Simulation summary

Task: estimate the r2SCAN result for LiCa$_{3}$GaAs$_{2}$S$_{2}$ (P2/m).
Answer: formation energy -1.6 eV atom⁻¹

Q: What does r2SCAN+rVV10 give for B$_{2}$AsP (P-4m2)?
A: The formation energy is -0.3 eV atom⁻¹.